DFT results

According to RPA+rSE@PBEsol//r²SCAN+rVV10, AlMe2Cl adsorbed on the bare Cu2O(111) surface (intact molecule, surface coverage 0.81 nm^-2) (remark: not checked against measurements; counts from the monomer, though the vapour can be largely dimers; the surface is metastable, as it has a lower form; at best metastable, as a reacted form is lower in r2SCAN+rVV10) has an adsorption energy E_ads (negative = exothermic) of -3.06 eV.

According to RPBE, S on W's site in W (Im-3m) (remark: the same calculation in PBEsol missed its lab check) has a defect relaxation volume of -0.9 Å3, a min. slope of formation energy vs. (110) in-plane biaxial tensile strain across orientational variants of the defect of 18 meV/%, a biaxial strain coefficient of the defect formation energy ((110) plane, tensile positive), highest value over all orientations of 24 meV/%, a rate of change of the formation energy with uniaxial-stress tensile strain along [100], lowest value over orientations of 5 meV/% and a dE_f/dε for uniaxial stress ∥ [100] (ε > 0 in tension, max. over orientations) of 13 meV/%.

According to ωB97M-V//ωB97X-D3(BJ), Br-atom loss on electron ionization of gaseous IrOBr2 (products: IrOBr⁺ + Br + 2 e⁻) (remark: not checked against measurements) has a 0 K thermochemical limit for the reaction of 12.33 eV.

According to r2SCAN, aluminium nitride (P63mc, hexagonal) (B4 phase, fixed isotropic pressure 4 GPa, tensile axis [0001], all other stresses relaxed, hydrostatic state as the reference for stress and strain) has a smallest aluminum–nitrogen separation at maximum stress between atoms that were neighbours at zero strain of 1.88 Å and a d_max(Al–N) at peak stress over pairs that are neighbors at zero strain of 2.22 Å.

According to binary-encounter-Bethe (BEB) theory on Hartree-Fock orbitals with an ωB97M-V threshold, gaseous BFBr (name: bromofluoroboron) (remark: not checked against measurements) has a total cross section for ionization by electron impact at 70 eV of 6.36 Å², a total cross section for ionization by electron impact at 100 eV of 6.18 Å², a total cross section for ionization by electron impact at 200 eV of 4.93 Å², a total cross section for ionization by electron impact at 500 eV of 2.93 Å² and a total cross section for ionization by electron impact at 1000 eV of 1.79 Å².

According to harmonic transition-state theory on rev-vdW-DF2, the reaction O2* → 2 O* on Ru(0001) precovered with 1.9 (EtCp) per nm² (1.59 nm² cell) (remark: this method missed its lab check on clean surfaces' barriers; an adsorbed state may be short-lived; no saddle, as the path falls straight to the products) has a log₁₀ of the forward rate constant kf (s⁻¹) at 200 °C of 13.0, a log₁₀ of the forward rate constant kf (s⁻¹) at 300 °C of 13.1 and a log₁₀ of the forward rate constant kf (s⁻¹) at 400 °C of 13.1.

According to HSE06-D3(BJ)//r²SCAN+rVV10, the reaction GeH4(g) → GeH3* + H* (dissociative adsorption) at two neighbouring rebonded atoms at a step's foot (bare Si and bare Si) on clean Si(001)-2×1 with rebonded SB steps (4.73 nm² cell) (remark: not checked against measurements; a structure isn't fully relaxed; the steps were kept buckled, though a level form with spins is lower in some methods) has an E(product) − E(separated reactants) of -2.63 eV.

At the ωB97X-D3(BJ) level, gaseous RuF2⁻ (quartet, anion of: ruthenium difluoride) shows a zero-point energy of 0.082 eV.